We ran r2SCAN+U on K<sub>2</sub>Ni<sub>3</sub>F<sub>8</sub> (space group C2/m, No. 12) and found that its electron density of states mass is 11 m_e, its effective density of conduction states at 300 K is 8.8e+20 per cm³, its distance to the next conduction band of its spin is 0.00 eV, its distance to the conduction bottom of the other spin is 0.33 eV, its hole mass is 11 m_e and its hole density of states mass is 10 m_e.